First-principles data

| Compound | Method | Remark | 0 K thermochemical limit for the reaction [eV] |
|---|---|---|---|
| gas-phase dissociative ionization e⁻ + BCl2(NMe2) → BCl(NMe2)⁺ + Cl + 2 e⁻ | r²SCAN-D4//ωB97X-D3(BJ) | not checked against measurements | 11.55 |
| gas-phase dissociative ionization e⁻ + InH2Et → InH2 + C2H5⁺ + 2 e⁻ | r²SCAN-D4//ωB97X-D3(BJ) | not checked against measurements | 10.49 |
| Br⁻ + GeClBr2⁺ ion-pair channel of gas-phase GeClBr3 under electron impact | B2GP-PLYP-D3(BJ)//ωB97X-D3(BJ) | not checked against measurements | 8.06 |
| process ScF(g) + e⁻ → Sc(g) + F⁺(g) + 2e⁻ | B2GP-PLYP-D3(BJ)//ωB97X-D3(BJ) | not checked against measurements | 23.49 |
| gas-phase electron-impact dissociative ionization B(NH3) + e⁻ → B⁺ + NH3 + 2e⁻ | CCSD(T)//ωB97X-D3(BJ) | not checked against measurements; the neutral has a lower form | 8.71 |
| the gas-phase ion-pair formation e⁻ + InH(OH)2 → In(OH)2⁺ + H⁻ + e⁻ | PBE0-D3(BJ)//ωB97X-D3(BJ) | not checked against measurements | 9.88 |
| gas-phase DI process e⁻ + ZrF4(PH3) → 2e⁻ + ZrF4⁺ + PH3 | PBE0-D3(BJ)//ωB97X-D3(BJ) | not checked against measurements | 14.02 |
| gas-phase dissociative ionization e⁻ + SnEtCl3 → SnCl3 + C2H5⁺ + 2 e⁻ | B2GP-PLYP-D3(BJ)//ωB97X-D3(BJ) | not checked against measurements | 10.85 |
| the gas-phase dissociative ionization e⁻ + AlBrI2 → AlI2⁺ + Br + 2 e⁻ | CCSD(T)//ωB97X-D3(BJ) | not checked against measurements | 11.27 |
| gas-phase DI process e⁻ + MoO2(NH2)2 → 2e⁻ + MoO2(NH2)⁺ + NH2 | r²SCAN-D4//ωB97X-D3(BJ) | not checked against measurements | 12.17 |
| gas-phase DI process e⁻ + In(O2CH)3 → 2e⁻ + In(O2CH)2⁺ + O2CH | ωB97M-V//ωB97X-D3(BJ) | not checked against measurements | 11.66 |
| gas-phase dissociative electron attachment e⁻ + MgH(iPr) → Mg(iPr)⁻ + H | B2GP-PLYP-D3(BJ)//ωB97X-D3(BJ) | not checked against measurements | 1.95 |